crystal; symmetry; case; theory; remark; result
C3Ge5; Pmm2; -; PBE; -; near-Fermi-level density of states (DOS, window half-width ≈ 0.4 eV) 0.114 states/eV per atom
CrSe; P63/mmc; (11-20) surface plane, 3.7 Å film; PBE; not the ground state; "near-Fermi-level density of states (DOS, window half-width ≈ 0.4 eV) 0.830 states/eV per atom; spin polarization near the Fermi level 37.62 %; highest spin moment of any atom 3.529 μB"
TiTaSi2; Immm; -; LDA; -; near-Fermi-level density of states (DOS, window half-width ≈ 0.4 eV) 0.498 states/eV per atom
AgSe; F-43m; neutral antisite selenium on the silver sublattice (SeAg), 32-atom cell; PBE+D4; -; near-Fermi-level density of states (DOS, window half-width ≈ 0.4 eV) 0.735 states/eV per atom
AlSiSr; P-6m2; -; RPBE; -; near-Fermi-level density of states (DOS, window half-width ≈ 0.4 eV) 0.399 states/eV per atom
Ge4NiRu; R-3m; neutral ruthenium monovacancy (VRu), 24-atom cell; vdW-DF-C09; -; near-Fermi-level density of states (DOS, window half-width ≈ 0.4 eV) 0.475 states/eV per atom
S2Ta; -; sulfur-site iodine (IS) in a sheet, 1 in 24; RPBE; -; near-Fermi-level density of states (DOS, window half-width ≈ 0.4 eV) 0.529 states/eV per atom
HfSeTe; -; 2D slab; r2SCAN; -; near-Fermi-level density of states (DOS, window half-width ≈ 0.4 eV) 0.154 states/eV per atom
CoFe4Ni2Pt; P4/mmm; nickel-site gallium (GaNi) (next to 8 Fe and 4 Pt), 1 in 8; PBEsol; -; "near-Fermi-level density of states (DOS, window half-width ≈ 0.4 eV) 0.899 states/eV per atom; spin polarization near the Fermi level -25.15 %; total spin magnetic moment of the cell 52.21 μB; highest spin moment of any atom 2.582 μB"
CSi5; P3m1; -; PBE; -; near-Fermi-level density of states (DOS, window half-width ≈ 0.4 eV) 0.104 states/eV per atom
Ag3Cu3AlSn; Pm; neutral Al-on-Cu antisite (site 3 of 3), 32-atom cell; r2SCAN; -; near-Fermi-level density of states (DOS, window half-width ≈ 0.4 eV) 0.253 states/eV per atom
CGeSi2; P3m1; germanium-site arsenic (AsGe), 1 in 9; PBEsol; -; near-Fermi-level density of states (DOS, window half-width ≈ 0.4 eV) 0.243 states/eV per atom
AgCuAl; P3m1; neutral Ag-on-Cu antisite, 27-atom cell; PBE+D3(BJ); -; near-Fermi-level density of states (DOS, window half-width ≈ 0.4 eV) 0.310 states/eV per atom
TiTaGe2Si2; C2; In substituting for Si (10-fold site), 25% In; SCAN; -; near-Fermi-level density of states (DOS, window half-width ≈ 0.4 eV) 0.289 states/eV per atom
Ti3WSi8; C2; neutral W-on-Ti antisite (site 2 of 2), 36-atom cell; r²SCAN+D3(BJ); -; near-Fermi-level density of states (DOS, window half-width ≈ 0.4 eV) 0.378 states/eV per atom
InGa2Bi3; P3m1; neutral Bi vacancy (next to 3 Ga and 1 In), 24-atom cell; PBE; -; near-Fermi-level density of states (DOS, window half-width ≈ 0.4 eV) 0.356 states/eV per atom
AlAsGaN; P3m1; -; PBEsol; -; near-Fermi-level density of states (DOS, window half-width ≈ 0.4 eV) 0.118 states/eV per atom
Br2Fe; -; iron-site copper (CuFe) in a sheet, 8.33% Cu; PBEsol; -; "near-Fermi-level density of states (DOS, window half-width ≈ 0.4 eV) 0.851 states/eV per atom; spin polarization near the Fermi level -93.18 %; total spin magnetic moment of the cell 45 μB; highest spin moment of any atom 3.408 μB"
SnWO5; Pmma; H substituting for O (site 1 of 5), 5% H; PBEsol; -; near-Fermi-level density of states (DOS, window half-width ≈ 0.4 eV) 0.189 states/eV per atom
Zr3TiN4; P4/mmm; Pb substituting for Zr (site 1 of 2), under +0.75% of biaxial strain in the (001) plane, 1 in 12; PW91; -; near-Fermi-level density of states (DOS, window half-width ≈ 0.4 eV) 0.384 states/eV per atom
NbSe4V; P-6m2; neutral niobium monovacancy (v_Nb), 24-atom cell; LDA; -; "near-Fermi-level density of states (DOS, window half-width ≈ 0.4 eV) 0.630 states/eV per atom; spin polarization near the Fermi level -7.17 %; total spin magnetic moment of the cell 2.271 μB; highest spin moment of any atom 0.553 μB"
Hf4N6TiZr; Cm; hafnium-site niobium (NbHf) (site 1 of 4), 25% Nb; LAK; -; near-Fermi-level density of states (DOS, window half-width ≈ 0.4 eV) 0.326 states/eV per atom
Al2Ni; P-3m1; -; r2SCAN; -; near-Fermi-level density of states (DOS, window half-width ≈ 0.4 eV) 0.407 states/eV per atom
PtSnTe4; P2/m; neutral tellurium monovacancy (VTe) (next to 2 Pt and 1 Sn), 24-atom cell; optB88-vdW; -; near-Fermi-level density of states (DOS, window half-width ≈ 0.4 eV) 0.493 states/eV per atom